We ran HSE06 on r2SCAN+rVV10 geometries on wz-AlN:Mg,Si with 16.7% Mg and 16.7% Si as percentages of all cation sites ((0001) film, εxx = εyy = -3%, single SQS cell (Al₃₂Mg₈Si₈N₄₈)) (remark: this method missed its lab check) and found that its calculated E_gap (counting any defect levels) is 4.46 eV.